SrGe3Se4 [No. 160] by B3LYP → calculated smallest direct gap 2.25 eV, calculated fundamental gap including spin–orbit effects 2.20 eV, density ρ 4.22 g/cm³, ΔE vs. competing phases 29 meV atom⁻¹
Bi2SeS2 [No. 166] by HSE06 → calculated smallest direct gap 1.56 eV
ThAu2MgS4 [No. 15] by HSE06 → calculated smallest direct gap 3.22 eV, calculated fundamental gap including spin–orbit effects 2.89 eV, density ρ 6.21 g/cm³, ΔE vs. competing phases 107 meV atom⁻¹
OsKO3 [No. 221] by HSE06 → calculated smallest direct gap 2.20 eV
HgAl2GeSb4 [I-42m] by HSE06 → calculated smallest direct gap 0.70 eV
Ba2CuNSe [P4/mmm] by HSE06 → calculated smallest direct gap 0.81 eV, density ρ 5.89 g/cm³, ΔE vs. competing phases 115 meV atom⁻¹
CoTmCsS3 [No. 63] by HSE06 (remark: 4f levels left out) → calculated smallest direct gap 2.55 eV
GaHg2CuTe4 [No. 121] by HSE06 → calculated smallest direct gap 0.59 eV, calculated fundamental gap including spin–orbit effects 0.31 eV, density ρ 6.93 g/cm³, ΔE vs. competing phases 14 meV atom⁻¹